compound & system & method & remark & result \\
\hline
otherwise H-covered Ge(001)-2×1 & reaction SiHCl3(g) → SiHCl2* + Cl* (dissociative adsorption; SiHCl2 goes to the Ge atom and Cl to the B atom) at the two atoms of one dimer (bare Ge and bare B), 2.56 nm² cell & rev-vdW-DF2//r2SCAN+rVV10 & r2SCAN+rVV10 missed its lab check on barriers; its electronic state is in doubt & reverse barrier 1.42 eV \\
clean InAs(110) & etch step COF2(g) → COF (on 1 As) + F (on 1 In) (COF2 breaking its C-F bond), 1.57 nm² slab cell & RPBE//r2SCAN+rVV10 & not checked against measurements; a higher saddle may lie on the way; the path starts from an adduct; the saddle covers only a later part of the step; the saddle covers only part of the step & reverse barrier 1.32 eV \\
Ge(111) with one Br on each top Ge atom & etch step (*Ge)2GeBr2 + HCl(g) → (*Ge)GeBr2Cl + *GeH (HCl breaking the Ge-Ge back bond; once the site has reacted with 1 Br2), 1.25 nm² slab cell & HSE06-D3(BJ)//r2SCAN+rVV10 & r2SCAN+rVV10 missed its lab check on barriers; a barrierless path may exist; a higher saddle may lie on the way; an adsorbed atom starts beneath the surface; includes the strain of a crowded layer; other bonds change too; the path was followed in a higher electronic state; the saddle covers only a later part of the step; the saddle covers only part of the step & reverse barrier 0.84 eV \\
PbF$_2$(111) in the β phase & ligand transfer F* + SiHCl(CH3)2 → Cl* + SiHF(CH3)2, which hands Cl to a top Pb atom (originally bonded to 7 F), 1.35 nm² slab cell & r2SCAN+rVV10 & this method missed its lab check on barriers; may include a rearrangement of the surface & reverse barrier (from the adsorbed products) 1.17 eV \\
SiO$_2$ on Si$_{0.5}$Ge$_{0.5}$(001) pseudomorphic to Si & Si dangling bond (backed by two Si and one Ge, a centre of the Pb family) near the interface, 0.9 Å into the Si0.5Ge0.5 from interface 1, total charge 0, reaction: Si• + NH3 → Si-NH2 + H & LC-ωPBE & one path at one site in one model; the bonds that change differ from those named; the released atom ends up bonded, not free; may include a change elsewhere in the stack; the products have a lower arrangement; not checked against measurements & reverse barrier 0.86 eV \\
clean α-quartz SiO$_2$(0001) with its dangling bonds closed by Si-O-Si linkages & reaction WF6 → WF5* + F* (dissociative adsorption), A$_{cell}$ = 1.44 nm² & RPBE//r2SCAN+rVV10 & r2SCAN+rVV10 missed its lab check on barriers; another bond may react more easily; may be largely strain & reverse barrier 0.13 eV \\
C DB backed by three Si atoms near the interface of SiO$_2$ with the polar faces of 4H-SiC, interface model 3 & 0.7 Å into the 4H-SiC from interface 2, the C face, (000-1), of 4H-SiC against SiO2, total charge +1, reaction: C-H → bare C + H in a nearby bond & HSE06 & one path at one site in one model; the bonds that change differ from those named; the products have a lower arrangement; this method missed its lab check & reverse barrier 0.78 eV; reaction energy (final less initial state) 2.39 eV \\
S vacancy near the interface of an amorphous HfO$_2$ layer on a WS$_2$ monolayer & 1.5 Å into the monolayer WS2 from interface 2, total charge +1, reaction: H in the S vacancy → the vacancy + H on a nearby anion & HISS & one path at one site in one model; the products have a lower arrangement; not checked against measurements & reverse barrier 2.79 eV; reaction energy (final less initial state) -0.83 eV \\